First-principles data

| Crystal | Symmetry | Theory | Result |
|---|---|---|---|
| Mn₂HfTe₄ | C2/m | r2SCAN+rVV10 | rms displacement of Te along the a axis at 298 K 0.102 Å; square root of the b-axis mean-square displacement of Te at 298 K 0.101 Å; r.m.s. amplitude of thermal vibration of Te along the c-axis at T = 298 K 0.098 Å |
| Ca₂Bi | I4/mmm | r2SCAN+rVV10 | r.m.s. amplitude of thermal vibration of Ca along the c-axis at T = 298 K 0.109 Å; rms displacement of Ca perpendicular to c at 298 K 0.118 Å; r.m.s. amplitude of thermal vibration of Bi along the c-axis at T = 298 K 0.090 Å; rms displacement of Bi perpendicular to c at 298 K 0.106 Å |
| LaCuS2 | P21/c | r2SCAN | rms displacement of La along the a axis at 298 K 0.087 Å; square root of the b-axis mean-square displacement of La at 298 K 0.077 Å; r.m.s. amplitude of thermal vibration of La along the c-axis at T = 298 K 0.085 Å; rms displacement of Cu along the a axis at 298 K 0.111 Å; square root of the b-axis mean-square displacement of Cu at 298 K 0.142 Å; r.m.s. amplitude of thermal vibration of Cu along the c-axis at T = 298 K 0.139 Å |
| Lu₃AlO₆ | R3̄ | r2SCAN | r.m.s. amplitude of thermal vibration of Lu along the c-axis at T = 298 K 0.062 Å; rms displacement of Lu perpendicular to c at 298 K 0.057 Å; r.m.s. amplitude of thermal vibration of Al along the c-axis at T = 298 K 0.065 Å; rms displacement of Al perpendicular to c at 298 K 0.061 Å; r.m.s. amplitude of thermal vibration of O along the c-axis at T = 298 K 0.074 Å; rms displacement of O perpendicular to c at 298 K 0.069 Å |